crystal  method  temperature coefficient of the phonon-limited resistivity at 300 K (r2SCAN, with any spin-orbit correction) [% per K]
β-wolfram  Ziman's formula (on r2SCAN's electron-phonon coupling, with PBEsol's spin-orbit correction)  0.365